Simulation summary

At the a mean-field microkinetic model on rev-vdW-DF2 (worse than guessing on published processes) level, two-step (AB) thermal ALD of Rh on single-crystal Rh(111), A = RhF6, B = N2H4 (doses: 10 Pa for 2 s then 100 Pa for 10 s, with 5 s purges) (remark: this model missed its lab check; saturation is unsure, as dense layers rebuild the surface; rests on which adsorbates are assumed to crowd each other; the precursor may go on decomposing, so the real window may end far lower; the film may be impure; by-products leave only because the model's crowding weakens their binding; the window has gaps) shows a top of the ALD temperature window over a 50 to 400 °C sweep of 400 °C.

According to a mean-field microkinetic model on optB88-vdW//rev-vdW-DF2 (worse than guessing on published processes), thermal ALD of Ru on Ru(0001) from Ru(tmm)(CO)3, then O3 (doses: 10 Pa for 2 s then 100 Pa for 10 s, with 5 s purges, tmm: trimethylenemethane) (remark: this model missed its lab check; the model has no sink for the precursor's carbon, so any that stays limits growth; no sign that the precursor is stable) has a top of the ALD temperature window over a 50 to 400 °C sweep of 350 °C.

At the a mean-field microkinetic model on optB88-vdW//rev-vdW-DF2 (worse than guessing on published processes) level, thermal ALD growth of Mo on the Mo(321) surface by alternating (C5H5)2MoH2 and O2 pulses (doses: 10 Pa for 2 s then 100 Pa for 10 s, with 5 s purges) (remark: this model missed its lab check; every site acts as a step edge in the model; the precursor already loosens a ligand as it lands; the model has no sink for the precursor's carbon, so any that stays limits growth; no sign that the precursor is stable; saturation is unsure, as dense layers rebuild the surface) shows a top of the ALD temperature window over a 50 to 400 °C sweep of 400 °C.

At the a mean-field microkinetic model on rev-vdW-DF2 (worse than guessing on published processes) level, the Ir(C2H4)2Cp/O3/H2 thermal ALD process for Ir on Ir(211) (doses: 10 Pa for 2 s then 100 Pa for 10 s then 100 Pa for 10 s, with 5 s purges) (remark: this model missed its lab check; every site acts as a step edge in the model; the precursor already loosens a ligand as it lands; the model has no sink for the precursor's carbon, so any that stays limits growth; no sign that the precursor is stable; the precursor may go on decomposing, so the real window may end far lower; the film may be impure; by-products leave only because the model's crowding weakens their binding; the window has gaps; near this end, the outcome rests on a by-product's vapour pressure, which is very unsure; near this end, etching may be this functional's error) shows a top of the ALD temperature window over a 50 to 400 °C sweep of 375 °C.